Computed values

Y3Al3V2O12 [Ia-3d]
functional: derived from the filling of voids (a learned potential's choice of filling)
capacity on filling it with Li: 21 mAh/g